DFT results

trigonal Si2Ta (P3212), point defect Ag_Si, 1-in-18 replacement by HSE06 hybrid DFT => near-Fermi-level density of states (DOS, window half-width ≈ 0.4 eV) 0.218 states/eV per atom
monoclinic Pd3Ti2 (C2/m), point defect In_Ti, 1-in-12 replacement by HSE06 hybrid DFT (remark: doubtful) => near-Fermi-level density of states (DOS, window half-width ≈ 0.4 eV) 0.473 states/eV per atom
hexagonal FePd3 (P63/mmc) by HISS (remark: doubtful: the cells may be in different spin or electronic states, so their differences needn't come from the stated change) => near-Fermi-level density of states (DOS, window half-width ≈ 0.4 eV) 0.325 states/eV per atom, spin polarization near EF -40.61 %, largest single-site spin moment (m_max) 3.898 Bohr magnetons; vs measured: FePd3 (Cu3Au type, Pm-3m): ordered moment 2.86 μB (for Fe)
monoclinic AuCa2Ge2 (C2/m), point defect Sr_Ca (11-fold site), 1-in-12 replacement by HSE06 hybrid DFT => near-Fermi-level density of states (DOS, window half-width ≈ 0.4 eV) 0.241 states/eV per atom
monoclinic HfPTe (C2/m), point defect V_Hf×, 30-site supercell by DFT (PBEsol) => near-Fermi-level density of states (DOS, window half-width ≈ 0.4 eV) 0.324 states/eV per atom
hexagonal ZrO (P-62m) by r²SCAN-L (remark: doubtful: the average over energy may be far from the value at the Fermi level itself, and can even change the other way) => near-Fermi-level density of states (DOS, window half-width ≈ 0.4 eV) 0.065 states/eV per atom
orthorhombic C3GeSi4 (Pmn21) by OFR2 => near-Fermi-level density of states (DOS, window half-width ≈ 0.4 eV) 0.124 states/eV per atom
hexagonal C2GaTa3 (P63/mmc) by r2SCAN meta-GGA => near-Fermi-level density of states (DOS, window half-width ≈ 0.4 eV) 0.202 states/eV per atom
AuCu2GaS4 (I-42m), neutral S-on-Au antisite, 32-atom cell by HSE06 hybrid DFT => near-Fermi-level density of states (DOS, window half-width ≈ 0.4 eV) 0.455 states/eV per atom
hexagonal CoLaNi (P-6m2), point defect N_i×, 24-site supercell by HISS (remark: doubtful: the average over energy may be far from the value at the Fermi level itself, and can even change the other way) => near-Fermi-level density of states (DOS, window half-width ≈ 0.4 eV) 0.386 states/eV per atom
orthorhombic PdSr2(001) slab (Pnma), t_film = 4.8 Å by r2SCAN meta-GGA => near-Fermi-level density of states (DOS, window half-width ≈ 0.4 eV) 0.730 states/eV per atom
cubic GaRhTiV (F-43m), point defect Ag_Rh, 1-in-8 replacement by DFT (PBEsol) (remark: doubtful: the moment doesn't fit the electron count, so bands are partly filled on this k-mesh) => near-Fermi-level density of states (DOS, window half-width ≈ 0.4 eV) 0.554 states/eV per atom, spin polarization near EF -51.27 %, total spin magnetic moment of the cell 21.8 Bohr magnetons, largest single-site spin moment (m_max) 2.210 Bohr magnetons